DFT results

Calculations on O migration by the interstitial mechanism in Al in Fm-3m (under 1 bar each of H2O and H2, as if the solution stayed dilute and no compound formed) with r2SCAN+rVV10 + harmonic transition-state theory on rescaled r2SCAN geometries and vibrations (remark: the same calculation in r2SCAN missed its lab check on diffusivities; beyond the dilute limit, so only a formal value) yield a log10 of the permeability in atoms/(m s) (100 °C) of 22.0, a log10 of the permeability in atoms/(m s) (400 °C) of 21.6 and a log10 of the permeability in atoms/(m s) (800 °C) of 21.5.
With transition-state theory on PBE0-D3(BJ), we obtain for the gas-phase reaction Y(MeCp)3 + H2O → Y(MeCp)2(OH) + MeCpH (remark: not checked against measurements; the saddle lies below the separated products; the barrier from the reactants' complex may be much higher) a log10 of the rate per molecule in s⁻¹ under 100 Pa of the co-reactant (200 °C) of 2.5, a log10 of the rate per molecule in s⁻¹ under 100 Pa of the co-reactant (300 °C) of 2.6 and a log10 of the rate per molecule in s⁻¹ under 100 Pa of the co-reactant (400 °C) of 2.7.
Calculations on gaseous (CH3)2NNH with ωB97M-V//ωB97X-D3(BJ) (remark: not checked against measurements) yield an adiabatic ionization energy of 6.52 eV.
With ωB97M-V//ωB97X-D3(BJ), we obtain for the gas-phase ion-pair formation e⁻ + Zr(CH2SiMe3)Cl3 → Zr(CH2SiMe3)Cl2⁺ (rearranged) + Cl⁻ + e⁻ (remark: not checked against measurements) a thermochemical threshold energy at 0 K of 7.47 eV.
With transition-state theory on CCSD(T)//PBE0-D3(BJ), we obtain for the gas-phase reaction SnH3(NiPr2) → SnH2 + HNiPr2 (remark: not checked against measurements) a log10 of the high-pressure rate constant in s⁻¹ (200 °C) of -6.4, a log10 of the high-pressure rate constant in s⁻¹ (300 °C) of -2.9 and a log10 of the high-pressure rate constant in s⁻¹ (400 °C) of -0.5.
With r2SCAN+rVV10//rev-vdW-DF2, we obtain for CH3C(C)CH2* decomposition to CH2C(C)CH2* + H* over Mo/N-terminated β-Mo2N(001) (remark: the same calculation in rev-vdW-DF2 missed its lab check) an activation barrier from the adsorbed reactant of 0.41 eV.
With harmonic transition-state theory on optB88-vdW//rev-vdW-DF2, we obtain for cyclo[CH2CH2CH2CH2CH]* + * → cyclo[CH2CH2CH2CHCH]* + H* on CoSi2(110) (Co/Si-terminated) (remark: the same calculation in rev-vdW-DF2 missed its lab check on barriers) a log10 of the forward rate constant in s⁻¹ (200 °C) of 5.7, a log10 of the forward rate constant in s⁻¹ (300 °C) of 7.0, a log10 of the forward rate constant in s⁻¹ (400 °C) of 8.0 and a log10 of the backward rate constant in s⁻¹ (300 °C, per site at unit coverages) of 5.5.
Calculations on an O atom (neighbours Zn at 1.97 Å (which has 4 O), In at 2.13 Å (5 O), In at 2.19 Å (5 O), In at 2.22 Å (5 O)) in In-Ga-Zn oxide (amorphous, 2:1:1 metal atomic ratio) (defect-free, melt-quenched sample 1, broadened by 1 eV, energy scale aligned to the experimental peak of ZnO) with r2SCAN with a full core hole (remark: such values missed their lab check; a learned potential made the glass) yield an onset of the O K-edge absorption (where the cross-section reaches 0.25 Mb) of 532.14 eV, a centroid of the O K-edge absorption (over 528 to 548 eV) of 538.07 eV, a peak energy of the O K-edge absorption (1st of 2 peaks) of 533.8 eV and a peak energy of the O K-edge absorption (2nd of 2 peaks) of 538.1 eV.
Calculations on gaseous HfMeF (name: fluoro(methyl)hafnium) with ωB97M-V//ωB97X-D3(BJ) (remark: the spin-orbit correction may lower a closed shell slightly too much) yield a ground-state spin multiplicity of 1.
Calculations on Br adsorbed on clean Cu(110), coverage 2.8 nm⁻² (surface unit cell of 0.72 nm²) with r2SCAN+rVV10 (remark: from a provisional projection) yield a mean Br-Cu ICOHP (added Br bonded to 2 Cu) of -1.76 eV and a mean Br-Cu bond order ICOBI (added Br bonded to 2 Cu) of 0.27.
With DD-PBE0 on HSE06 geometries, we obtain for C_Si-Mg_Si in quartz (SiO2) in P3_221, trigonal (charge -1, spin 1/2, about C1 symmetry, nucleus: Si with 4 O at 1.56 to 1.65 Å, 4.66 Å from the atom with the most spin) a net spin on the atom (in its Voronoi cell) of 0.000 electrons.
Calculations on an O atom (neighbours Ga at 1.87 Å (which has 3 O), Ga at 1.94 Å (5 O), In at 2.27 Å (5 O); 3.38 Å from the defect) at an O vacancy (charge +1; the missing O was bonded to 1 In and 2 Ga; nearest metals Ga at 1.9 Å, Ga at 2.0 Å, In at 2.5 Å, In at 2.9 Å and Ga at 3.2 Å) in non-crystalline In-Ga oxide of metal composition In:Ga = 1:1 with HSE06 on r2SCAN geometries (remark: a learned potential made the glass; it may ionize in a larger cell; this form is never the stable one in HSE06) yield a net s spin on the atom (in its PAW sphere) of 0.005 electrons and a net p spin on the atom (in its PAW sphere) of 0.057 electrons.
With transition-state theory on r2SCAN-D4//PBE0-D3(BJ), we obtain for the gas-phase reaction B(OMe)3 + H2S → B(OMe)2(SH) + MeOH (remark: not checked against measurements; the barrier from the reactants' complex may be much higher) a log10 of the rate per molecule in s⁻¹ under 100 Pa of the co-reactant (200 °C) of -9.0, a log10 of the rate per molecule in s⁻¹ under 100 Pa of the co-reactant (300 °C) of -6.9 and a log10 of the rate per molecule in s⁻¹ under 100 Pa of the co-reactant (400 °C) of -5.4.
Calculations on the hcp Ru (11-24)[1-100] symmetrical tilt grain boundary containing P (interstitial solute, areal density 1.55 nm⁻²) with LAK + Landauer transport (remark: the same calculation in r2SCAN missed its lab check on pure metals' clean boundaries; may not be converged) yield a specific resistance added to the clean boundary's of -0.069 fΩ m², a specific resistance of 0.680 fΩ m², a mean electron reflection probability of 54.6 % and a Landauer conductance per area of 0.8029 ×10¹⁵ S/m².
With HSE06, we obtain for cubic Laves phase CaPd2 (cell and coordinates from the r²SCAN meta-GGA) a mean Fermi velocity of 6.56 ×10⁵ m/s.
With ωB97M(2)//PBE0-D3(BJ), we obtain for the gas-phase reaction TaCl4(acac) → TaCl3(acac) + Cl (acac: acetylacetonato) a bond dissociation enthalpy at 298 K of 371.5 kJ/mol.
Calculations on the reaction [C4H12NSi]* + MoCl5 → Cl* + [C4H12NSi]MoCl4* at a full inhibitor layer of (dimethylamino)trimethylsilane (bound by SiMe3(NMe2) → SiC4H12N* + CH3*; 0.9 per nm²) on bare amorphous Al2O3 surface (1.11 nm² surface unit cell) with r2SCAN+rVV10 (remark: not checked against measurements; in the adsorbed product the ligand only bridges to the surface; one patch of a glass that a learned potential made) yield a reaction energy (from the separated reactants to the adsorbed products) of -0.32 eV.
Calculations on the gas-phase reaction BF3(NH2Me) → BF3 + MeNH2 with a collision-limit estimate on CCSD(T)//PBE0-D3(BJ) (remark: not checked against measurements) yield a log10 of an upper bound on the high-pressure rate constant in s⁻¹ (200 °C) of 6.6, a log10 of an upper bound on the high-pressure rate constant in s⁻¹ (300 °C) of 8.6 and a log10 of an upper bound on the high-pressure rate constant in s⁻¹ (400 °C) of 10.0.
With PBEsol on r2SCAN+rVV10 geometries, we obtain for perovskite SrTiO3:Ba (1 Ba_Sr per 4 f.u.) ((111) film at +2% biaxial strain, space group Pm, pseudocubic axes a ≤ b ≤ c) (remark: this method missed its lab check; for one orientation of the dopants) an optical permittivity along a of 5.82, an optical permittivity along b of 5.85 and an optical permittivity along c of 5.85.
Calculations on single K adatom on a freestanding 1T-ZrS2 monolayer with r2SCAN+rVV10 (remark: a shallow level, mostly set by the cell's size; depends on the cell's size; such values missed their lab check) yield a transition level above valence band (+1/0) of 1.34 eV, a transition level below conduction band (+1/0) of 0.20 eV and a transition level relative to the vacuum level (+1/0) of -5.46 eV.
Calculations on Si_Zn-V_Zn in zincite (ZnO) (charge +1, spin 1/2, about C1 symmetry, nucleus: Si with 4 O at 1.62 to 1.67 Å, part of the defect, 5.28 Å from the atom with the most spin) with HSE06 yield a net spin on the atom (in its Voronoi cell) of 0.000 electrons.
Calculations on the gas-phase ligand exchange GeCl4 + Zn(C2H5)2 → GeCl3CH2CH3 + Zn(C2H5)Cl with transition-state theory with Eckart tunneling on ωB97M-V//ωB97X-D3(BJ) (remark: not checked against measurements) yield a log10 of the reaction probability per collision (100 °C, high-pressure limit) of -15.0, a log10 of the reaction probability per collision (200 °C, high-pressure limit) of -13.1, a log10 of the reaction probability per collision (300 °C, high-pressure limit) of -11.9 and a log10 of the reaction probability per collision (400 °C, high-pressure limit) of -11.0.
With ωB97X-D3(BJ), we obtain for gaseous GaClBr⁺ (singlet, cation of: bromochlorogallium) a Ga-Cl distance of 2.023 Å, a Ga-Br distance of 2.153 Å and a Br-Ga-Cl angle of 180 degrees.
Calculations on the splitting of CH2CH* into CH2* and CH* on the Al3Ti(110) surface with aluminum as the outermost layer with harmonic transition-state theory on optB88-vdW//rev-vdW-DF2 (remark: the same calculation in rev-vdW-DF2 missed its lab check on barriers) yield a log10 of the forward rate constant in s⁻¹ (200 °C) of 4.6, a log10 of the forward rate constant in s⁻¹ (300 °C) of 6.1, a log10 of the forward rate constant in s⁻¹ (400 °C) of 7.2 and a log10 of the backward rate constant in s⁻¹ (300 °C, per site at unit coverages) of 3.6.